r²SCAN predicts that Sr2EuMoO6 (P21/c) has a theoretical band gap of 0.00 eV.